DFT (PBE) run on Mg2Zn (I4/mmm), (101) surface, 15.5 Å film (remark: doubtful) finished: density of states within about 0.2 eV of the Fermi energy = 0.436 states/eV per atom